DFT results

single gas-phase pair of neutral Nb and Sb atoms, lowest electronic state found, relative to the separate atoms / scalar-relativistic MP2 (remark: not checked against measurements) / energy relative to the separated atoms at R = 0.4 Å: 5677.0 eV / energy relative to the separated atoms at R = 0.45 Å: 4060.9 eV / energy relative to the separated atoms at R = 0.5 Å: 3013.7 eV / energy relative to the separated atoms at R = 0.6 Å: 1738.3 eV / energy relative to the separated atoms at R = 0.7 Å: 1017.3 eV / energy relative to the separated atoms at R = 0.8 Å: 603.4 eV
single gas-phase pair of neutral Cd and Te atoms, lowest electronic state found, relative to the separate atoms / scalar-relativistic MP2 (remark: not checked against measurements) / energy relative to the separated atoms at R = 1.5 Å: 30.48 eV / energy relative to the separated atoms at R = 1.6 Å: 19.48 eV / energy relative to the separated atoms at R = 1.8 Å: 7.437 eV / energy relative to the separated atoms at R = 2 Å: 2.185 eV / energy relative to the separated atoms at R = 2.2 Å: 0.040 eV / energy relative to the separated atoms at R = 2.4 Å: -0.644 eV
an isolated pair of neutral Ti and La atoms, lowest electronic state found, relative to the separate atoms / scalar-relativistic LDA (remark: not checked against measurements) / energy relative to the separated atoms at R = 2.2 Å: -3.782 eV
an isolated pair of neutral K atoms, lowest electronic state found, relative to the separate atoms / scalar-relativistic MP2 (remark: not checked against measurements) / energy relative to the separated atoms at R = 0.5 Å: 843.2 eV / energy relative to the separated atoms at R = 0.6 Å: 518.4 eV / energy relative to the separated atoms at R = 0.7 Å: 338.3 eV / energy relative to the separated atoms at R = 0.8 Å: 219.9 eV / energy relative to the separated atoms at R = 0.9 Å: 142.9 eV / energy relative to the separated atoms at R = 1 Å: 97.12 eV
single gas-phase pair of neutral Cr and I atoms, lowest electronic state found, relative to the separate atoms / scalar-relativistic ωB97M-V (remark: not checked against measurements) / energy relative to the separated atoms at R = 2.2 Å: -2.083 eV
single gas-phase pair of neutral Li and Re atoms, lowest electronic state found, relative to the separate atoms / scalar-relativistic CCSD(T) (remark: not checked against measurements) / energy relative to the separated atoms at R = 0.125 Å: 9387.3 eV / energy relative to the separated atoms at R = 0.15 Å: 6685.6 eV / energy relative to the separated atoms at R = 0.2 Å: 3689.4 eV / energy relative to the separated atoms at R = 0.25 Å: 2238.3 eV / energy relative to the separated atoms at R = 0.3 Å: 1461.7 eV / energy relative to the separated atoms at R = 0.35 Å: 1000.1 eV
single gas-phase pair of neutral He and Cd atoms, lowest electronic state found, relative to the separate atoms / scalar-relativistic LDA (remark: not checked against measurements) / energy relative to the separated atoms at R = 0.07 Å: 11191.5 eV / energy relative to the separated atoms at R = 0.1 Å: 6493.4 eV / energy relative to the separated atoms at R = 0.125 Å: 4479.4 eV / energy relative to the separated atoms at R = 0.15 Å: 3254.0 eV / energy relative to the separated atoms at R = 0.2 Å: 1925.8 eV / energy relative to the separated atoms at R = 0.25 Å: 1251.7 eV
single gas-phase pair of neutral He and Tl atoms, lowest electronic state found, relative to the separate atoms / scalar-relativistic LDA (remark: not checked against measurements; lacks spin-orbit coupling, which matters here) / energy relative to the separated atoms at R = 0.6 Å: 162.3 eV / energy relative to the separated atoms at R = 0.7 Å: 98.65 eV / energy relative to the separated atoms at R = 0.8 Å: 62.23 eV / energy relative to the separated atoms at R = 0.9 Å: 40.09 eV / energy relative to the separated atoms at R = 1 Å: 26.17 eV / energy relative to the separated atoms at R = 1.1 Å: 17.25 eV
single gas-phase pair of neutral Mg and Ag atoms, lowest electronic state found, relative to the separate atoms / scalar-relativistic MP2 (remark: not checked against measurements) / energy relative to the separated atoms at R = 1.1 Å: 62.47 eV / energy relative to the separated atoms at R = 1.2 Å: 39.60 eV / energy relative to the separated atoms at R = 1.3 Å: 25.33 eV / energy relative to the separated atoms at R = 1.4 Å: 16.32 eV / energy relative to the separated atoms at R = 1.5 Å: 10.51 eV / energy relative to the separated atoms at R = 1.6 Å: 6.683 eV
single gas-phase pair of neutral Fe and Au atoms, lowest electronic state found, relative to the separate atoms / scalar-relativistic MP2 (remark: not checked against measurements) / energy relative to the separated atoms at R = 0.35 Å: 7391.0 eV / energy relative to the separated atoms at R = 0.9 Å: 256.6 eV / energy relative to the separated atoms at R = 1 Å: 157.5 eV / energy relative to the separated atoms at R = 1.1 Å: 98.65 eV / energy relative to the separated atoms at R = 1.2 Å: 62.88 eV / energy relative to the separated atoms at R = 1.3 Å: 40.41 eV
single gas-phase pair of neutral Sc and As atoms, lowest electronic state found, relative to the separate atoms / scalar-relativistic LDA (remark: not checked against measurements) / energy relative to the separated atoms at R = 2 Å: -3.296 eV / energy relative to the separated atoms at R = 2.2 Å: -4.053 eV
single gas-phase pair of neutral Be and O atoms, lowest electronic state found, relative to the separate atoms / scalar-relativistic PBE0 (remark: not checked against measurements) / energy relative to the separated atoms at R = 0.6 Å: 62.35 eV / energy relative to the separated atoms at R = 0.7 Å: 35.18 eV / energy relative to the separated atoms at R = 0.8 Å: 17.44 eV / energy relative to the separated atoms at R = 0.9 Å: 6.636 eV / energy relative to the separated atoms at R = 1 Å: 0.527 eV / energy relative to the separated atoms at R = 1.1 Å: -2.685 eV
single gas-phase pair of neutral Se and Os atoms, lowest electronic state found, relative to the separate atoms / scalar-relativistic Hartree-Fock (remark: not checked against measurements; lacks spin-orbit coupling, which matters here) / energy relative to the separated atoms at R = 1.8 Å: 3.397 eV / energy relative to the separated atoms at R = 2 Å: -0.115 eV
an isolated pair of neutral Co and Cu atoms, lowest electronic state found, relative to the separate atoms / scalar-relativistic Hartree-Fock (remark: not checked against measurements) / energy relative to the separated atoms at R = 0.6 Å: 629.7 eV / energy relative to the separated atoms at R = 0.7 Å: 360.5 eV / energy relative to the separated atoms at R = 0.8 Å: 220.4 eV / energy relative to the separated atoms at R = 0.9 Å: 135.6 eV / energy relative to the separated atoms at R = 1 Å: 84.37 eV / energy relative to the separated atoms at R = 1.1 Å: 54.36 eV
an isolated pair of neutral N atoms, lowest electronic state found, relative to the separate atoms / scalar-relativistic ωB97M-V (remark: not checked against measurements) / energy relative to the separated atoms at R = 0.05 Å: 10183.0 eV / energy relative to the separated atoms at R = 0.07 Å: 6526.3 eV / energy relative to the separated atoms at R = 0.1 Å: 3924.0 eV / energy relative to the separated atoms at R = 0.125 Å: 2770.2 eV / energy relative to the separated atoms at R = 0.15 Å: 2036.0 eV / energy relative to the separated atoms at R = 0.2 Å: 1193.8 eV
homonuclear pair of neutral cesium atoms in isolation, lowest electronic state found, relative to the separate atoms / scalar-relativistic PBE0 (remark: not checked against measurements) / energy relative to the separated atoms at R = 2.4 Å: 4.978 eV / energy relative to the separated atoms at R = 2.6 Å: 2.799 eV / energy relative to the separated atoms at R = 2.8 Å: 1.596 eV / energy relative to the separated atoms at R = 3 Å: 0.914 eV / energy relative to the separated atoms at R = 3.25 Å: 0.419 eV / energy relative to the separated atoms at R = 3.5 Å: 0.107 eV
single gas-phase pair of neutral Ge and Rb atoms, lowest electronic state found, relative to the separate atoms / scalar-relativistic r2SCAN (remark: not checked against measurements) / energy relative to the separated atoms at R = 0.3 Å: 7679.4 eV / energy relative to the separated atoms at R = 0.35 Å: 5151.4 eV / energy relative to the separated atoms at R = 0.4 Å: 3601.9 eV / energy relative to the separated atoms at R = 0.45 Å: 2567.9 eV / energy relative to the separated atoms at R = 0.5 Å: 1882.6 eV / energy relative to the separated atoms at R = 0.6 Å: 1070.5 eV
single gas-phase pair of neutral He and Ag atoms, lowest electronic state found, relative to the separate atoms / scalar-relativistic ωB97M-V (remark: not checked against measurements) / energy relative to the separated atoms at R = 0.07 Å: 10980.3 eV / energy relative to the separated atoms at R = 0.1 Å: 6374.6 eV / energy relative to the separated atoms at R = 0.125 Å: 4396.1 eV / energy relative to the separated atoms at R = 0.15 Å: 3189.1 eV / energy relative to the separated atoms at R = 0.2 Å: 1881.1 eV / energy relative to the separated atoms at R = 0.25 Å: 1223.0 eV
an isolated pair of neutral Sr and Nb atoms, lowest electronic state found, relative to the separate atoms / scalar-relativistic MP2 (remark: not checked against measurements) / energy relative to the separated atoms at R = 0.9 Å: 312.9 eV / energy relative to the separated atoms at R = 1 Å: 201.8 eV / energy relative to the separated atoms at R = 1.1 Å: 131.7 eV / energy relative to the separated atoms at R = 1.2 Å: 86.27 eV / energy relative to the separated atoms at R = 1.3 Å: 56.69 eV / energy relative to the separated atoms at R = 1.4 Å: 37.28 eV
an isolated pair of neutral Ar and Os atoms, lowest electronic state found, relative to the separate atoms / scalar-relativistic LDA (remark: not checked against measurements) / energy relative to the separated atoms at R = 0.3 Å: 7890.1 eV / energy relative to the separated atoms at R = 0.35 Å: 5278.9 eV / energy relative to the separated atoms at R = 0.4 Å: 3642.6 eV / energy relative to the separated atoms at R = 0.45 Å: 2561.8 eV / energy relative to the separated atoms at R = 0.5 Å: 1841.9 eV / energy relative to the separated atoms at R = 0.6 Å: 1018.9 eV
an isolated pair of neutral In and Sb atoms, lowest electronic state found, relative to the separate atoms / scalar-relativistic Hartree-Fock (remark: not checked against measurements) / energy relative to the separated atoms at R = 1.4 Å: 52.05 eV / energy relative to the separated atoms at R = 1.5 Å: 34.88 eV / energy relative to the separated atoms at R = 1.6 Å: 23.63 eV / energy relative to the separated atoms at R = 1.8 Å: 11.08 eV / energy relative to the separated atoms at R = 2 Å: 5.078 eV / energy relative to the separated atoms at R = 2.2 Å: 1.944 eV
single gas-phase pair of neutral Na and Ru atoms, lowest electronic state found, relative to the separate atoms / scalar-relativistic MP2 (remark: not checked against measurements) / energy relative to the separated atoms at R = 0.25 Å: 5555.4 eV / energy relative to the separated atoms at R = 0.3 Å: 3617.3 eV / energy relative to the separated atoms at R = 0.35 Å: 2484.5 eV / energy relative to the separated atoms at R = 0.4 Å: 1782.0 eV / energy relative to the separated atoms at R = 0.45 Å: 1305.7 eV / energy relative to the separated atoms at R = 0.5 Å: 954.6 eV
homonuclear pair of neutral zinc atoms in isolation, lowest electronic state found, relative to the separate atoms / scalar-relativistic Hartree-Fock (remark: not checked against measurements) / energy relative to the separated atoms at R = 0.25 Å: 9307.9 eV / energy relative to the separated atoms at R = 0.3 Å: 6077.8 eV / energy relative to the separated atoms at R = 0.35 Å: 4106.7 eV / energy relative to the separated atoms at R = 0.4 Å: 2759.9 eV / energy relative to the separated atoms at R = 0.45 Å: 1916.4 eV / energy relative to the separated atoms at R = 0.5 Å: 1377.7 eV
single gas-phase pair of neutral H and Pt atoms, lowest electronic state found, relative to the separate atoms / scalar-relativistic Hartree-Fock (remark: not checked against measurements; lacks spin-orbit coupling, which matters here) / energy relative to the separated atoms at R = 0.45 Å: 182.1 eV / energy relative to the separated atoms at R = 0.5 Å: 132.6 eV / energy relative to the separated atoms at R = 0.6 Å: 72.14 eV / energy relative to the separated atoms at R = 0.7 Å: 40.16 eV / energy relative to the separated atoms at R = 0.8 Å: 22.35 eV / energy relative to the separated atoms at R = 0.9 Å: 12.02 eV
single gas-phase pair of neutral H and F atoms, lowest electronic state found, relative to the separate atoms / scalar-relativistic CCSD(T) (remark: not checked against measurements) / energy relative to the separated atoms at R = 0.05 Å: 1930.5 eV / energy relative to the separated atoms at R = 0.07 Å: 1246.2 eV / energy relative to the separated atoms at R = 0.1 Å: 759.7 eV / energy relative to the separated atoms at R = 0.125 Å: 544.6 eV / energy relative to the separated atoms at R = 0.15 Å: 406.5 eV / energy relative to the separated atoms at R = 0.2 Å: 241.8 eV
single gas-phase pair of neutral Ar and Sr atoms, lowest electronic state found, relative to the separate atoms / scalar-relativistic CCSD(T) (remark: not checked against measurements; less sure, as one determinant describes the pair poorly) / energy relative to the separated atoms at R = 1.1 Å: 98.67 eV
single gas-phase pair of neutral K and Sr atoms, lowest electronic state found, relative to the separate atoms / scalar-relativistic PBE0 (remark: not checked against measurements) / energy relative to the separated atoms at R = 3.25 Å: 0.447 eV / energy relative to the separated atoms at R = 3.5 Å: 0.134 eV / energy relative to the separated atoms at R = 3.75 Å: -0.056 eV / energy relative to the separated atoms at R = 4 Å: -0.158 eV
single gas-phase pair of neutral Cs and Hf atoms, lowest electronic state found, relative to the separate atoms / scalar-relativistic MP2 (remark: not checked against measurements) / energy relative to the separated atoms at R = 0.4 Å: 8459.9 eV / energy relative to the separated atoms at R = 0.8 Å: 773.6 eV / energy relative to the separated atoms at R = 0.9 Å: 482.3 eV / energy relative to the separated atoms at R = 1 Å: 312.1 eV / energy relative to the separated atoms at R = 1.1 Å: 205.9 eV
an isolated pair of neutral Sc and Mo atoms, lowest electronic state found, relative to the separate atoms / scalar-relativistic Hartree-Fock (remark: not checked against measurements) / energy relative to the separated atoms at R = 1.2 Å: 49.94 eV / energy relative to the separated atoms at R = 1.3 Å: 32.76 eV / energy relative to the separated atoms at R = 1.4 Å: 21.63 eV / energy relative to the separated atoms at R = 1.5 Å: 14.31 eV / energy relative to the separated atoms at R = 1.6 Å: 9.821 eV / energy relative to the separated atoms at R = 1.8 Å: 5.377 eV
single gas-phase pair of neutral F and Cl atoms, lowest electronic state found, relative to the separate atoms / scalar-relativistic Hartree-Fock (remark: not checked against measurements) / energy relative to the separated atoms at R = 1.4 Å: 0.488 eV / energy relative to the separated atoms at R = 1.5 Å: -0.245 eV
single gas-phase pair of neutral B and La atoms, lowest electronic state found, relative to the separate atoms / scalar-relativistic MP2 (remark: not checked against measurements) / energy relative to the separated atoms at R = 1.8 Å: -1.508 eV / energy relative to the separated atoms at R = 2 Å: -2.428 eV
single gas-phase pair of neutral Na and Zr atoms, lowest electronic state found, relative to the separate atoms / scalar-relativistic MP2 (remark: not checked against measurements) / energy relative to the separated atoms at R = 0.7 Å: 297.5 eV / energy relative to the separated atoms at R = 0.8 Å: 184.1 eV / energy relative to the separated atoms at R = 0.9 Å: 121.2 eV / energy relative to the separated atoms at R = 1 Å: 82.85 eV / energy relative to the separated atoms at R = 1.1 Å: 57.55 eV / energy relative to the separated atoms at R = 1.2 Å: 40.00 eV